{"compound": "ordered In₀.₂₅Ga₀.₇₅P₀.₇₅Sb₀.₂₅", "space_group": "Pmm2", "system": "uniaxial strain ε = -1.2% along [100]", "method": "GGA-PBE", "theoretical band gap E_g [eV]": 0.0}
{"compound": "ordered ZnS₀.₅Se₀.₂₅Te₀.₂₅", "space_group": "P3m1", "system": "uniaxial strain ε = +1.5% along [0001]", "method": "PBE+D3(BJ)", "theoretical band gap E_g [eV]": 0.3}
{"compound": "ordered Sn₀.₁Si₀.₄Ge₀.₅", "space_group": "I4̄m2", "method": "GFN1-xTB (tight binding)", "theoretical band gap E_g [eV]": 0.3}
{"compound": "ordered Sr₀.₅Ca₀.₅RuO₃", "space_group": "I4̄2m", "system": "uniaxial strain ε = -1% along [100]", "method": "DFT-LDA", "theoretical band gap E_g [eV]": 0.0}
{"compound": "InGaAl2Sb4", "space_group": "Pm", "system": "-1.5% uniaxial strain along [001], other dimensions held", "method": "PBE0@PBE", "theoretical band gap E_g [eV]": 1.4}
{"compound": "Cu₂NF", "space_group": "P4̄m2", "system": "-2.4% isotropic strain within the (001) plane", "method": "GGA-PBE", "theoretical band gap E_g [eV]": 0.0}
{"compound": "ordered Sc₀.₅Al₀.₅N", "space_group": "P3m1", "method": "r²SCAN", "theoretical band gap E_g [eV]": 3.6}
{"compound": "molybdenum(VI) oxide (MoO₃)", "space_group": "Pm3̄m", "method": "r2SCAN+SOC", "remark": "doubtful: the gap is so narrow that the bands may be crossed or inverted", "theoretical band gap E_g [eV]": 0.1, "experimental value": "MoO3 (α, orthorhombic, Pnma): optical gap 3.1 eV (powder, 298 K, approximate, UV-Vis diffuse reflectance)"}
{"compound": "Cd2SSe", "space_group": "P3m1", "method": "r²SCAN", "theoretical band gap E_g [eV]": 1.2}
{"compound": "NiPtCoFe", "space_group": "Pmm2", "system": "uniaxial strain ε = -1.6% along [010]", "method": "vdW-DF-C09", "theoretical band gap E_g [eV]": 0.0}
{"compound": "wurtzite gallium nitride", "space_group": "P6₃mc", "method": "PBE0@PBE", "theoretical band gap E_g [eV]": 3.8, "experimental value": "band gap 3.44 eV (wurtzite, 300 K)"}
{"compound": "NbWSrCsO₆", "space_group": "F4̄3m", "method": "TPSS", "theoretical band gap E_g [eV]": 0.0}
{"compound": "ordered ZrSe₁.₅S₀.₅", "system": "two-dimensional crystal", "method": "HSE", "theoretical band gap E_g [eV]": 1.3}
{"compound": "Au2PTe3I2", "space_group": "Pm", "system": "-2% biaxial strain in the (001) plane", "method": "GGA-PBE", "theoretical band gap E_g [eV]": 0.0}
{"compound": "ordered NiSi₀.₂₅Ge₀.₇₅", "space_group": "Pm", "system": "uniaxial strain ε = +2% along [010]", "method": "DFT-LDA", "theoretical band gap E_g [eV]": 0.0}
{"compound": "ordered Mg₀.₅Zn₀.₅Te", "space_group": "P3m1", "system": "+2% isotropic strain within the (0001) plane", "method": "GLLB-SC", "theoretical band gap E_g [eV]": 1.8}
{"compound": "Cd3CoSe2S2", "space_group": "Amm2", "system": "spins ferromagnetic", "method": "mBJ", "theoretical band gap E_g [eV]": 2.1}
{"compound": "KLaZr2O6", "space_group": "I-42m", "system": "-3.6% biaxial strain in the (001) plane, other dimensions held", "method": "HSE06@PBE", "remark": "doubtful: the pseudopotential, basis or grid may have caused an error", "theoretical band gap E_g [eV]": 6.0}
{"compound": "SrCaHfTiO6", "space_group": "F-43m", "system": "on the lattice of SrCaHfFeO6", "method": "r²SCAN", "theoretical band gap E_g [eV]": 3.1}
{"compound": "GeSi2O6", "space_group": "C222", "system": "+1.5% uniaxial strain along [010]", "method": "GGA-PBE", "theoretical band gap E_g [eV]": 4.3}
{"compound": "BiCd₂PTe₆", "space_group": "P31m", "method": "GGA-PBE", "theoretical band gap E_g [eV]": 0.0}
{"compound": "ScNaRbCsF₆", "space_group": "P4/nmm", "method": "rev-vdW-DF2", "theoretical band gap E_g [eV]": 7.0}
{"compound": "Hf2W3N5", "space_group": "P-6m2", "method": "DFT-LDA", "theoretical band gap E_g [eV]": 0.0}
{"compound": "ordered W₀.₅Mo₀.₅Te₂", "system": "two-dimensional crystal", "method": "GGA-PBEsol", "theoretical band gap E_g [eV]": 1.0}